Q: What does optB88-vdW//rev-vdW-DF2 give for N2H4* on PhEt-covered Ru(0001) (1.3 PhEt nm⁻²) (1.59 nm² cell, PhEt: ethylbenzene) (remark: the same calculation in rev-vdW-DF2 missed its lab check on clean surfaces; the clean surface's cell may differ in width)?
A: The coverage-induced change in adsorption energy from the clean surface (positive if weaker) is 0.38 eV.